crystal & symmetry & functional & remark & r52 (electronic contribution) [pm/V] & r63 (electronic contribution) [pm/V] & r41 (electronic contribution) [pm/V] \\
\hline
orthorhombic CsDySiS$_4$ & P2$_1$2$_1$2$_1$ & r²SCAN and r²SCAN+rVV10 & signs depend on the cell's orientation & 0.16 & 0.14 & 0.17 \\